formula  space group  case  functional  defect formation energy [eV]
N4Sc3Zr  #65  V_Sc (q = 0) (site 2 of 2), pure-element reservoirs, 32-atom supercell  r2SCAN+D3(BJ)  5.72